DFT results

single Ir adatom at a B-type step on Ir(111) with 50% Ni in the edge row, at every other site
functional: transition-state theory on r²SCAN+rVV10 with PBEsol's prefactor
remark: this method missed its lab check on barriers; the adatom is metastable, as it's lower once it enters or rearranges the surface; the slab's magnetism may be an artefact; the added element's arrangement is assumed
rate constant k(25 °C) per path for hops along the step's lower edge: 0.0029 s⁻¹
rate constant k(100 °C) per path for hops along the step's lower edge: 2.6 s⁻¹
rate constant k(250 °C) per path for hops along the step's lower edge: 6100 s⁻¹
rate constant k(400 °C) per path for hops along the step's lower edge: 450000 s⁻¹

one adsorbed Cu atom at a step along the close-packed direction of Cu(100) with an alternating Cu–Al edge
functional: transition-state theory on r²SCAN+rVV10
remark: this method missed its lab check on barriers; the added element's arrangement is assumed
rate constant k(25 °C) per path for hops along the step's lower edge: 6.3e+06 s⁻¹
rate constant k(100 °C) per path for hops along the step's lower edge: 9e+07 s⁻¹
rate constant k(250 °C) per path for hops along the step's lower edge: 1.9e+09 s⁻¹
rate constant k(400 °C) per path for hops along the step's lower edge: 1e+10 s⁻¹

single Co adatom at a triangular-microfacet step edge (B step) on the (111) face of Rh
functional: transition-state theory on r²SCAN+rVV10 with PBEsol's prefactor
remark: this method missed its lab check on barriers; the slab's magnetism may be an artefact
rate constant k(25 °C) per path for hops along the step's lower edge: 110000 s⁻¹
rate constant k(100 °C) per path for hops along the step's lower edge: 3.1e+06 s⁻¹
rate constant k(250 °C) per path for hops along the step's lower edge: 1.4e+08 s⁻¹
rate constant k(400 °C) per path for hops along the step's lower edge: 1.2e+09 s⁻¹

isolated Ru adatom at the B-type step of Ru(0001), triangular microfacet, with every third step-edge site occupied by Ge
functional: transition-state theory on r²SCAN+rVV10 with PBEsol's prefactor
remark: this method missed its lab check on barriers; the adatom is metastable, as it's lower once it enters or rearranges the surface; the program warned about an electronic state; functionals disagree on its spin; the slab's magnetism may be an artefact; the added element's arrangement is assumed
rate constant k(25 °C) per path for hops along the step's lower edge: 1.2 s⁻¹
rate constant k(100 °C) per path for hops along the step's lower edge: 320 s⁻¹
rate constant k(250 °C) per path for hops along the step's lower edge: 200000 s⁻¹
rate constant k(400 °C) per path for hops along the step's lower edge: 6.9e+06 s⁻¹